Simulation summary

We ran ωB97X-D3(BJ) on gaseous RuO2(OH)⁻ (singlet, anion of: hydroxodioxoruthenium) and found that its Hirshfeld partial charge on ruthenium is 0.33 e, its Hirshfeld partial charge of each terminal O ligand at the Ru center is -0.48 e and its total Hirshfeld charge on the hydroxido ligand is -0.36 e.